Calculated properties

compound; space group; system; method; remark; result; expt.
B3N2As; I-4m2, no. 119; under uniaxial strain of +0.75% in the [110] direction; DD-r2SCANH; -; computed energy gap 1.91 eV; -
InGa2BSb3P; Cm, no. 8; -; HSE06; -; formation energy from the elements 0.02 eV atom⁻¹; -
CaY3Pt4Cd2; C2, no. 5; -; PBEsol; -; "longitudinal wave velocity of the polycrystalline aggregate 3.870 km s⁻¹; polycrystalline transverse sound velocity 1.867 km s⁻¹; θD from elastic constants 225.6 K"; -
LaPbSbO6; P312, no. 149; at a pressure of 5 GPa; evGW0@PBEsol; -; computed energy gap 3.97 eV; -
MnCo2Al3; P4/mmm, no. 123; -; PBEsol; -; "elastic stiffness constant C13 131.6 GPa; elastic stiffness constant C33 224.2 GPa; elastic stiffness constant C44 150.4 GPa; maximum local spin moment 1.958 μ_B; Poisson's ratio (Hill) 0.242; longitudinal wave velocity of the polycrystalline aggregate 7.286 km s⁻¹"; -
TaMoCo2; Cmmm; -; HSE06; -; "electronic density of states near the Fermi level (within about 0.2 eV) 0.650 states/eV per atom; mean carrier speed at the Fermi energy 5.629 10⁵ m/s"; -
IrGe2; Fm-3m, no. 225; -; HISS+SOC; -; cell volume per atom 16.9 Å^3/atom; -
ScSBr; C2/m; -; BEEF-vdW; -; formation energy from the elements -1.89 eV atom⁻¹; -
dolomite-type SrMgC2O6; -; (0001) plane strained biaxially by +1%; r2SCAN; -; computed smallest valence-to-conduction band gap at the same k-point 5.901 eV; -
TlGeI3; R-3, no. 148; -; r2SCAN; without LO-TO splitting; highest-frequency Γ mode without LO–TO splitting 168 cm^-1; -
zinc-blende InSb; F-43m; at 2 GPa; PBEsol; -; "orientation-averaged phonon thermal conductivity at room temperature 13.11 W/(m·K); average lattice thermal conductivity of the isotopically pure crystal at room temperature 13.19 W/(m·K)"; InSb (sphalerite, F-43m) at ambient pressure: thermal conductivity 16 W/(m K) (300 K)
Sn2WMoS8; P3m1; -; HSE06; -; computed energy gap 0.30 eV; -